First-principles data

Q: What does DFT-r2SCAN give for NaPbRhF₆ [P4₂nm, no. 102]?
A: The conduction-band effective mass parallel to the ab plane is 3.9 m_0 and the electron mass parallel to the c-axis is 14 m_0.

Q: What does r2SCAN+rVV10 give for Fr₂RbEuCl₆ [R3̄m, no. 166]?
A: The conduction-band effective mass parallel to the ab plane is 23 m_0 and the electron mass parallel to the c-axis is 16 m_0.